Calculated properties

Q: What does DFT (r2SCAN) give for a dilute Tl solute in NbGa3 (space group I4/mmm)?
A: The Tl solution energy E_sol is 1.51 eV, the solution energy of Tl at the solubility limit is 1.51 eV, the ΔV_rel(Tl) is 9.1 Å^3 and the E_bind(Tl–vac) is 0.27 eV.